| formula | space group | system | method | remark | result |
|---|---|---|---|---|---|
| cubic Y2O3 | Ia-3 | Fe on Y's site, on the 8a site with 6 O neighbours at a mean 2.28 Å | DFT-r2SCAN | - | Bader charge of the Fe atom in charge state +2 1.98 e; Bader charge of the Fe atom in charge state +1 1.92 e; Bader charge of the Fe atom in charge state 0 1.86 e; Bader charge of the Fe atom in charge state -1 1.40 e; Bader charge of the Fe atom in charge state -2 0.80 e |
| tetragonal ZrO2 | - | Fe incorporated on the Zr sublattice | DFT-r2SCAN | - | Bader charge of the Fe atom in charge state +1 1.99 e; Bader charge of the Fe atom in charge state 0 1.93 e; Bader charge of the Fe atom in charge state -1 1.86 e; Bader charge of the Fe atom in charge state -2 1.46 e |
| wurtzite BeO | P63mc | interstitial Fe | DFT-r2SCAN | the guest may have taken a host atom's site | Bader charge of the Fe atom in charge state +3 1.77 e; Bader charge of the Fe atom in charge state +2 1.27 e |